- hydroxylated hexagonal La2O3(0001), with 10.0 OH per nm², C atom (in C6H17HfN2O; bonded to 3 H and N; one of 2 alike) of the adsorbed product of the step O-Hf(NEtMe)3* + H2O → O-Hf(NEtMe)2(OH)* + HNEtMe (earlier: Hf(NEtMe)4 binds at O-H and loses NEtMe as HNEtMe), coverage 0.83 per nm²: HSE06 ΔSCF on r2SCAN+rVV10 geometries (remark: its lab check passed, but had no case like this; one of several forms of this termination; the surface is metastable, as it has a lower form; the product may have lower forms; a little less sure, as it converged slowly) binding energy E<sub>b</sub> of the carbon 1s level with respect to the vacuum level of the surface without adsorbates (calibrated to one measured line) 289.33 eV
- H at an interstitial site in amorphous In-W-Zn oxide (In:W:Zn = 3:1:2 at. ratio), realization no. 5 of the 155-atom cell: HSE06 + transition-state theory with r2SCAN prefactors (remark: a learned potential made the glass; the activation energy is too high, to judge by measurements on In-Ga-Zn oxides) defect diffusivity at 100 °C in charge state +1, as log10(D in cm²/s) -17.6, defect diffusivity at 200 °C in charge state +1, as log10(D in cm²/s) -14.3, defect diffusivity at 300 °C in charge state +1, as log10(D in cm²/s) -12.2, defect diffusivity at 400 °C in charge state +1, as log10(D in cm²/s) -10.7
- 4H-SiC, O<sub>C</sub>-Ti<sub>Si</sub> pair, 4H polytype, charge +1, spin 1/2, on the hexagonal site of C and the quasi-cubic site of Si, about Cs symmetry, nucleus: Si with 4 C at 1.86 to 1.91 Å, 3.24 Å from the atom with the most spin: PBEsol on HSE06 geometries (remark: the isotropic part lacks core polarization) isotropic hyperfine interaction with the ²⁹Si nucleus -45.9 MHz, anisotropic HF interaction constant b for ²⁹Si (defined by A∥ = a + 2b) -1.47 MHz
- clean, distorted cubic TaN(100) surface, O atom (bonded to 2 Ta of the surface) of adsorbed atomic O, at a coverage of 0.65/nm²: r2SCAN on r2SCAN+rVV10 geometries (remark: the thin slab distorts; the surface is metastable, as it has a lower form; a lower magnetic state wasn't used; a bond of the surface opens) ground-state Bader charge of O -1.16 e, Bader charge on core-ionised O, counting the hole's positive charge -0.74 e, ΔN<sub>Bader</sub> of the adsorbate (core-hole state minus ground state, overestimates charge transfer) 0.59
- hydroxylated (0001) slab of wurtzite ZnO (bridging OH: 5.6 nm⁻²), surface Zn atom (bonded to 4 O; 1.4 Å below the adsorbate-free surface's top heavy atom) beside intact adsorbed ZnEt2, at a coverage of 0.92/nm²: r2SCAN ΔSCF on r2SCAN+rVV10 geometries (remark: its lab check passed, but had no case like this; the slab has an unscreened polarization field; the slab's own field lowers the top's lines by roughly 0.2 eV against the substrate's; at best metastable, as a reacted form is lower; a bond of the surface opens) Zn 2p3/2 binding energy shift relative to the substrate peak 0.47 eV, Zn 2p3/2 initial-state shift vs. the substrate line 0.33 eV
- Ru(acac)2(CO)<sub>2</sub>* → Ru(CH<sub>3</sub>C(O)CHC(CH<sub>2</sub>)O)(acac)(CO)<sub>2</sub>* + H* step on Ru(0001) with 3.8 NH per 100 Å² preadsorbed, 1.59 nm² cell, acac: acetylacetonate: rev-vdW-DF2 C–H distance in the transition state, breaking bond 1.41 Å, ν‡ (magnitude of the imaginary frequency, fixed slab) 778 cm-1, q<sub>Bader</sub>(ads) at the TS -1.13 e, ZPE correction to E<sub>a</sub>,fwd -0.13 eV
- Rh (Fm-3m), randomly placed Pt atoms on Rh sites, 5.8 per 100 lattice sites: DFT-PBEsol density ρ 13.3 g/cm³, volumetric strain with respect to the ideal crystal with an equal number of sites (error bar of at least 0.5 percentage points) 0.6 %
- NbN (P-6m2), Ga migration by the vacancy mechanism, on Nb's site, paired with a vacancy of Nb: DFT-r2SCAN (remark: not checked against measurements; activation energies built on it missed their lab check) activation energy for migration within the (001) plane 2.59 eV, upper limit on the migration energy for diffusion in all three dimensions 3.52 eV, energy of the highest solute–vacancy exchange transition state above the lowest-energy solute–vacancy pair 0.52 eV
- monoclinic HfO2 (P21/c), Lu on Hf's site next to S on O's site, in its lowest form at each charge: DFT-HSE06 (remark: not checked against measurements) ΔE<sub>f</sub> (q = +1, E<sub>F</sub> = E<sub>VBM</sub>) at a hydrostatic volume change ΔV/V<sub>0</sub> = -1.5% 284 meV, ΔE<sub>f</sub> (q = +1, E<sub>F</sub> = E<sub>VBM</sub>) at a hydrostatic volume change ΔV/V<sub>0</sub> = +1.5% -275 meV, formation energy at -2% (001) biaxial strain relative to the unstrained crystal, charge state +1, Fermi level at the valence band maximum 475 meV, formation energy at +2% (001) biaxial strain relative to the unstrained crystal, charge state +1, Fermi level at the valence band maximum -542 meV, ΔE^f (q = +1, E<sub>F</sub> = E<sub>v</sub>, σ ∥ [100], ε = -1%) 152 meV, ΔE^f (q = +1, E<sub>F</sub> = E<sub>v</sub>, σ ∥ [100], ε = +1%) -148 meV
- gaseous Sc(CH3NCH2)(N(CH3)2)2: ωB97X-D3(BJ) dipole moment 0.98 D
- amorphous In-Zn oxide (In:Zn = 2:1), O atom (bonded to 3 In; 3.77 Å from the defect) at an O vacancy (charge +2; the missing O was bonded to 3 In; nearest metals In at 1.9 Å, In at 2.2 Å, In at 2.5 Å, In at 3.0 Å and In at 3.2 Å): DFT-r2SCAN (remark: such values missed their lab check; a learned potential made the glass) ¹⁷O C_Q 5.88 MHz, electric-field-gradient (EFG) asymmetry η 0.39
- protolytic elimination of CH<sub>3</sub>CHCH<sub>2</sub> from Mo(CH<sub>2</sub>CHCH<sub>2</sub>)<sub>4</sub> + HCOOH to form Mo(CH<sub>2</sub>CHCH<sub>2</sub>)<sub>3</sub>(HCOO) in the gas phase: transition-state theory with Eckart tunneling on PBE0-D3(BJ)//ωB97X-D3(BJ) (remark: the same calculation in ωB97M-V missed its lab check on rates; part of the path wasn't followed, so the barrier may be higher) log10 rate constant (cm3 molecule-1 s-1, 100 °C, high-P limit) -27.3, log10 rate constant (cm3 molecule-1 s-1, 200 °C, high-P limit) -24.6, log10 rate constant (cm3 molecule-1 s-1, 300 °C, high-P limit) -22.7, log10 rate constant (cm3 molecule-1 s-1, 400 °C, high-P limit) -21.4
- MgO (Fm-3m), B on O's site: G0W0@r2SCAN + r2SCAN relaxation energies (remark: an unsure finite-size correction; the host's gap may be too narrow; not converged with the cell's size; not checked against measurements) trap level E<sub>t</sub> − E<sub>v</sub> (+4/+3) 2.47 eV
- the gas-phase silylation Nb(CH3)3Cl2 + Si2H6 → Nb(SiH3)(CH3)2Cl2 + SiH3CH3: ωB97M-V//ωB97X-D3(BJ) (remark: not checked against measurements) activation enthalpy ΔH‡ at 298 K for the singlet pathway from isolated reactants 125.9 kJ/mol
- diamond cubic Si (Fd-3m, no. 227), Pt<sub>Si</sub>-Li<sub>i</sub> pair, charge -1, spin 1, about Cs symmetry, nucleus: Si with 4 Si at 2.36 Å, 5.96 Å from the atom with the most spin, mean of 4 alike: r2SCAN on HSE06 geometries (remark: the ground state is unsure; sensitive to the k-mesh; the isotropic part lacks core polarization) isotropic hyperfine interaction with the ²⁹Si nucleus -19.7 MHz, anisotropic HF interaction constant b for ²⁹Si (defined by A∥ = a + 2b) -1.83 MHz
- GaF<sub>3</sub>(01-12) surface at a six-coordinate site, reaction Ga* + 3 F* + 2 HBr(g) → Ga vacancy + GaFBr2(g) + 2 HF(g) at a top Ga atom (originally bonded to 6 F), in-plane supercell area: 2.01 nm2: RPBE//r2SCAN+rVV10 (remark: r2SCAN+rVV10 missed its lab check on which materials etch) overall energy of reaction per atom etched 1.01 eV